Simulation summary

* F_O in amorphous Ga-Zn oxide (Ga:Zn = 1:5), fourfold O site in the pristine host with Ga at 1.87 Å and Zn at 2.02, 2.03 and 2.12 Å, EF = EC, ½F2 and ½O2 as references: DFT-HSE06 (remark: a learned potential made the glass; not checked against measurements; one site in one model; includes a lasting rearrangement of the glass) ΔEf (charge +1) -0.96 eV
* amorphous Ga-Zn oxide (Ga:Zn = 1:1), O atom (bonded to 2 Ga and 1 Zn at 1.82 to 1.96 Å), defect-free, quenched sample 3: HSE06 on r2SCAN geometries (remark: such values missed their lab check; a learned potential made the glass) ¹⁷O NMR quadrupolar coupling parameter C_Q 4.65 MHz
* amorphous ternary oxide containing indium and gallium in a mole ratio of 2 to 1, O atom (bonded to 2 In and 1 Ga at 1.84 to 2.20 Å), no defects, quench #6: DFT-r2SCAN (remark: such values missed their lab check; a learned potential made the glass) ¹⁷O NMR quadrupolar coupling parameter C_Q 3.58 MHz, ηQ 0.86
* zincblende GaAs, S–Ga complex (S_As–Ga_As), charge 0, spin 1/2, about C1 symmetry, nucleus: As with 4 Ga at 2.45 to 2.49 Å, 3.94 Å from the atom with the most spin: PBEsol on HSE06 geometries (remark: sensitive to the k-mesh; the isotropic part lacks core polarization; in a test radical the isotropic part was over 25% off the all-electron value) ⁷⁵As isotropic hfcc 47.3 MHz, ⁷⁵As dipolar hyperfine coupling A_dip (A∥ = A_iso + 2A_dip) 21.1 MHz
* a Si dangling bond (backed by two O and one Si) with added S near the interface of SiO2 on Si0.75Ge0.25(110) strained to Si, 1.4 Å into the amorphous SiO2 from interface 1: DFT-HSE06 (remark: one site in one model; the site was built around H, so may be tight; a lower structure may be missing; the passivant also bonds to other atoms; not checked against measurements) S binding energy at fixed charge state q = +1 (free-atom reference, positive = bound) 2.98 eV, S binding energy at fixed charge state q = 0 (free-atom reference, positive = bound) 3.19 eV, S binding energy at fixed charge state q = -1 (free-atom reference, positive = bound) 4.77 eV, energy gain upon attaching an isolated sulfur atom with the electron chemical potential at the VBM of Si0.75Ge0.25 3.19 eV, energy released on binding a free S atom with the Fermi level in the middle of the Si0.75Ge0.25 band gap 3.99 eV, sulfur binding energy referenced to the isolated atom in the n-type limit (Fermi energy at the CBM of Si0.75Ge0.25, positive if favorable) 4.43 eV
* diamond cubic Si (Fd-3m), Cu–Zn complex (Cu_i–Zn_Si), spin state with total moment 2 μB for defect charge +1 and 1 μB for defect charge 0: HISS (remark: the spin is unsure; such barriers missed their lab check, and real ones can be far lower) Marcus barrier for conduction-band electron capture by the +1 charge state 2.22 eV, hole capture barrier from Marcus theory (initial charge state 0) 0.00 eV
* conversion of surface-bound Si2H6 to surface-bound SiH3SiH2 and one H adatom on Ir(211) with acac preadsorbed at an areal density of 1.6 nm⁻², 1.82 nm² cell, acac: acetylacetonate: RPBE//rev-vdW-DF2 (remark: it may split as it lands; the layer has a lower arrangement that the search missed; the search may have missed a lower arrangement of the layer; the saddle is mainly another motion than the bond's breaking; a reactant or product has no intact minimum; the reactant is unbound in this method, so this means little) intrinsic activation energy of the surface step, from the adsorbed reactant 0.18 eV
* amorphous ternary oxide containing indium and gallium in a mole ratio of 3 to 1, O atom (bonded to 4 In; 3.94 Å from the defect) at interstitial H (charge -1; as H on metal; nearest metals In at 1.7 Å, In at 2.0 Å, In at 3.0 Å, In at 3.3 Å and In at 3.4 Å): HSE06 on r2SCAN geometries (remark: such values missed their lab check; a learned potential made the glass; usually not the lowest form at this charge) ¹⁷O NMR quadrupolar coupling parameter C_Q 2.61 MHz